compound  symmetry  case  functional  remark  result
(OH + H)/Si0.5Ge0.5(100) (one Si–OH and one Ge–H per dimer, alternate sides of the row)  -  etch step (*Ge)2(*GeH)Si(OH) + HF(g) + HF(g) → (*Ge)(*GeH)SiF(OH) + *GeH + HF(g) (HF breaking the Si-Ge back bond, with a second HF as the proton's relay), at the Si that starts bonded to O at 1.66, Ge at 2.39, Ge at 2.39 and Ge at 2.46 Å, whose 2.39 Å bond breaks, 1.22 nm² cell  rev-vdW-DF2//r2SCAN+rVV10  r2SCAN+rVV10 missed its lab check on barriers; one random arrangement of the alloy  forward barrier from the adsorbed state 1.37 eV; E(TS) − E(separated reactants) 0.03 eV; reverse activation barrier with respect to the adsorbed final state 0.92 eV
Ru2Al3  I4/mmm, tetragonal  La on the Al site (La_Al), the lowest of the inequivalent sites  PBEsol on r2SCAN geometries  not checked against measurements  dissolution energy of La with elemental bulk La and Al as reference states 3.00 eV
H-passivated AlN(0001), except at the reaction site  -  reaction H2(g) + C2H5* → H* + C2H6(g) (exchange with a surface group; the molecule's H atom bonds to the surface group's C atom, and the rest of the molecule stays on the surface) at a surface Al atom, H on three top atoms in four, a neighbouring Al bears H, 1.00 nm² cell  transition-state theory on r2SCAN+rVV10  not checked against measurements; a higher saddle may lie on the way  base-10 logarithm of the per-site rate (s⁻¹, per free site) of barrier crossing from the gas at 1 Torr and 1100 °C 2.1; base-10 logarithm of the per-site rate (s⁻¹, per free site) of barrier crossing from the gas at 1 Torr and 1350 °C 2.5; base-10 logarithm of the per-site rate (s⁻¹, per free site) of barrier crossing from the gas at 1 Torr and 1600 °C 2.7
interstitial hydrogen close to the interface of a HfO2/SiO2 bilayer on (001)-oriented Si0.5Ge0.5 biaxially strained to the Si lattice constant  -  1.3 Å into the amorphous SiO2 from interface 1, the upper (001) face of Si0.5Ge0.5 against SiO2, bonded to 1 Si at charge +1, bonded to 1 Si at charge -1  hybrid DFT (HSE06)  one site in one model; its rebonding leaves an atom further out short of a bond  total spin magnetic moment (q = 0) 1 Bohr magnetons; length of the shortest bond formed by the H atom, with Si, charge state 0 1.476 Å; partial charge of the hydrogen atom from intrinsic atomic orbitals, charge state 0 -0.16 e; largest atomic Hirshfeld spin population, on Ge, charge state 0 0.43 Bohr magnetons
amorphous gallium zinc oxide with an atomic Ga:Zn ratio of 5:1  -  Ga atom (neighbours O at 1.92, 1.93, 2.01 and 2.09 Å; H at 1.55 Å; nearest metal Ga at 2.87 Å; 1.55 Å from the defect) at interstitial H (charge -1; as H on metal; nearest metals Ga at 1.6 Å, Ga at 2.3 Å, Ga at 2.6 Å, Ga at 3.0 Å and Ga at 3.2 Å)  HSE06 ΔSCF on r2SCAN geometries  not checked against measurements; a learned potential made the glass; usually not the lowest form at this charge; without the cell's charged background, about 0.2 eV higher per unit of positive charge  Ga 2p binding energy relative to the average for gallium in the defect-free film -0.47 eV
fluorinated anatase TiO2(101) surface bearing 10.3 F per nm²  -  reaction Ti* + 4 F* + 2 HI(g) → Ti vacancy + TiF2I2(g) + 2 HF(g) at a top Ti atom (originally bonded to 4 O and 2 F), 1.16 nm² cell  rev-vdW-DF2//r2SCAN+rVV10  r2SCAN+rVV10 missed its lab check on which materials etch  net reaction energy per atom removed 3.53 eV
SnF4(001)  -  reaction Sn* + 4 F* + 4 Si(CH3)3(OCH3)(g) → Sn vacancy + Sn(OCH3)4(g) + 4 SiF(CH3)3(g) at a top Sn atom (originally bonded to 6 F), 1.65 nm² cell  ωB97M-V//r2SCAN+rVV10  r2SCAN+rVV10 missed its lab check on which materials etch  net reaction energy per atom removed 3.41 eV
Ni substituting for one Ti atom in the first layer of the Ti(0001) surface  -  -  BEEF-vdW on rescaled rev-vdW-DF2 geometries  the same calculation in rev-vdW-DF2 missed its lab check on pure metals; magnetic, but relaxed without spin  E_sub (Ni replacing Ti, vs. solid Ti and FM solid Ni) -0.68 eV; segregation energy E_seg with respect to the same type of site at a depth of 4.5 Å (negative if this site is favoured) -0.48 eV